Si dangling bond (two O neighbors and one Si neighbor) near the interface between SiO$_2$ and Si$_{0.75}$Ge$_{0.25}$(110) pseudomorphically strained to Si, 1.4 Å into the amorphous SiO2 from interface 1, total charge 0, reaction: Si-H + HF → Si-F + H2 by HSE06 (remark: one path at one site in one model; the products have a lower arrangement; not checked against measurements) => relative energy of the final state (zero = neutral passivated site alone + HF gas) -0.72 eV